Crystal & Space group & System & Functional & Result \\
\hline
monoclinic ZrO2 & P21/c & +2% uniaxial strain along [010], other dimensions held & rigid-ion Morse (force field) & E_strain 7.426 meV/atom; uniaxial stress (+ tensile, − compressive) 9.884 GPa \\
MoNi6Si6 & P6/mmm, No. 191 & +1.2% isotropic strain within the (0001) plane & PBE & E_strain 3.718 meV/atom; average in-plane stress (tensile positive) 4.189 GPa \\
CdTe4Zn3 & Amm2, No. 38 & [001] axis strained by +2.4%, remaining dimensions unchanged & AM05 & E_strain 3.588 meV/atom; uniaxial stress (+ tensile, − compressive) 1.602 GPa \\
InGa2Al2Sb5 & R3m & +3.6% shear strain between [11-20] and [1-100] & PBEsol & E_strain 3.513 meV/atom; shear stress 1.044 GPa \\
PtSe8SnZr2 & - & sheet, εxx = +1.6%, other strain components zero, x ∥ shortest lattice vector & GFN1-xTB (tight binding) & E_strain 1.332 meV/atom; σ2D (uniaxial, tensile positive) 0.697 N/m \\
Br10K3ORe2 & I4/mmm, No. 139 & [001] axis strained by -3%, remaining dimensions unchanged & MACE-MPA-0 (machine-learned potential) & E_strain 1.841 meV/atom; uniaxial stress (+ tensile, − compressive) -0.559 GPa \\
Ag2CuSn & P2_1/m, No. 11 & +1.5% isotropic strain within the (100) plane & PET-OMAD-S (machine-learned potential) & E_strain 2.192 meV/atom; average in-plane stress (tensile positive) 1.206 GPa \\
CdPbSSe & R3m & +1.6% biaxial strain in the (0001) plane & CHGNet 0.3.0 (machine-learned potential) & E_strain 1.483 meV/atom; average in-plane stress (tensile positive) 0.593 GPa \\